Computed values

formula & space group & system & functional & average DOS within approximately ±0.2 eV of the Fermi level [states/eV per atom] & highest spin moment of any atom [μB] \\
\hline
orthorhombic VNbSe$_{4}$(100) slab & Cmmm, #65 & 4.3 Å film & DFT (LDA) & 1.026 & 0.004 \\